DFT results

compound, symmetry, method, result, measured
MgH(BH4), "I212121, orthorhombic", r²SCAN, volumetric mass density 0.85 g/cm^3; E_compound − E_competing phases 22 meV/atom; cohesive energy per atom 3.03 eV per atom, -
K2AgCuF6, "P4/mmm, tetragonal", r²SCAN, volumetric mass density 4.08 g/cm^3; E_compound − E_competing phases 26 meV/atom; cohesive energy per atom 3.59 eV per atom; total DOS at the Fermi energy 0.15 per eV per atom, -
K2AuO, "Pnnm, orthorhombic", r²SCAN, volumetric mass density 5.10 g/cm^3; E_compound − E_competing phases 34 meV/atom; cohesive energy per atom 2.91 eV per atom, -
TlFeCrF6, "Imma, orthorhombic", r2SCAN+U, volumetric mass density 5.18 g/cm^3; E_compound − E_competing phases 5 meV/atom, -
FeN, Fm-3m, r²SCAN, volumetric mass density 6.16 g/cm^3; cohesive energy per atom 4.65 eV per atom; total DOS at the Fermi energy 0.11 per eV per atom, -
HfBe2C2, P-3m1, r²SCAN, volumetric mass density 7.96 g/cm^3; E_compound − E_competing phases 50 meV/atom; total DOS at the Fermi energy 0.051 per eV per atom, -
(H2O2)(Cl2)2, "P21/c, monoclinic", r2SCAN+D3, volumetric mass density 1.96 g/cm^3, -
Lu2O3, "Pnma, orthorhombic", r2SCAN+rVV10, volumetric mass density 11.21 g/cm^3; E_compound − E_competing phases 85 meV/atom; cohesive energy per atom 7.38 eV per atom, Lu2O3 (Ia-3): density = 9.41 g/cm³
NaNiO2, C2/c, r2SCAN+U, volumetric mass density 4.83 g/cm^3, "NaNiO2 (monoclinic low-temperature form, C2/m): density = 4.72 g/cm³"
NaYSe2, "C2/m, monoclinic", r²SCAN, volumetric mass density 4.45 g/cm^3; cohesive energy per atom 4.52 eV per atom, -
BaNi3Ge3, Pm-3n, r²SCAN, volumetric mass density 6.38 g/cm^3; cohesive energy per atom 4.21 eV per atom; total DOS at the Fermi energy 0.44 per eV per atom, -
PbHgF8, "C2/m, monoclinic", r²SCAN, volumetric mass density 6.30 g/cm^3; cohesive energy per atom 2.51 eV per atom, -
NiTiS3, "R-3, rhombohedral", r²SCAN, volumetric mass density 4.00 g/cm^3; E_compound − E_competing phases 36 meV/atom; cohesive energy per atom 4.70 eV per atom, -
La4Sn2BrCl3, "P3m1, trigonal", r2SCAN+rVV10, volumetric mass density 5.18 g/cm^3; E_compound − E_competing phases 29 meV/atom; cohesive energy per atom 4.81 eV per atom, -
Lu2UO6, "P42/mnm, tetragonal", PBE, volumetric mass density 8.72 g/cm^3; E_compound − E_competing phases -19 meV/atom; cohesive energy per atom 7.08 eV per atom, -
Mg2I2O9, "P1, triclinic", r²SCAN, volumetric mass density 5.12 g/cm^3; cohesive energy per atom 3.41 eV per atom, -
NiWO4, "P2/c, monoclinic", r²SCAN, volumetric mass density 8.00 g/cm^3; E_compound − E_competing phases -60 meV/atom, -
KSrTiOsO6, "F-43m, cubic", r2SCAN+U, volumetric mass density 6.40 g/cm^3; total DOS at the Fermi energy 0.091 per eV per atom, -
ThRu3B2, "P6/mmm, hexagonal", r²SCAN, volumetric mass density 11.41 g/cm^3; E_compound − E_competing phases 18 meV/atom; cohesive energy per atom 6.75 eV per atom; total DOS at the Fermi energy 0.64 per eV per atom, -
OsSi, Pm-3m, PBE, volumetric mass density 14.00 g/cm^3; E_compound − E_competing phases 34 meV/atom; cohesive energy per atom 6.81 eV per atom; total DOS at the Fermi energy 0.15 per eV per atom, density = 13.98 g/cm³ (CsCl type)
Tl2TeCl6, Fd-3m, r2SCAN+rVV10, volumetric mass density 1.64 g/cm^3; E_compound − E_competing phases 159 meV/atom; cohesive energy per atom 2.55 eV per atom, -
SrGe3, I4/mmm, r²SCAN, volumetric mass density 5.57 g/cm^3; E_compound − E_competing phases 144 meV/atom; cohesive energy per atom 3.64 eV per atom; total DOS at the Fermi energy 0.38 per eV per atom, -
K6Ca(NO3)8, "R3m, rhombohedral", r2SCANh, volumetric mass density 2.13 g/cm^3; E_compound − E_competing phases 20 meV/atom, -
RbMnF3, "P63/mmc, hexagonal", r2SCAN+U, volumetric mass density 4.12 g/cm^3, RbMnF3 (Pm-3m): density = 4.356 g/cm³ (single crystal)